Calculated properties

Q: What does r²SCAN+rVV10 give for the (001) face of C4H3KN2O4 in C2/c (outermost layer O, subsurface K, from the bulk band edges)?
A: The EA is 2.6 eV.

Task: estimate the HSE06 result for the (100) face of BaAg2O2 in I4_1/amd (outermost layer a half layer of Ag, subsurface BaAgO2, from the bulk band edges).
Answer: valence band maximum below the vacuum level 4.7 eV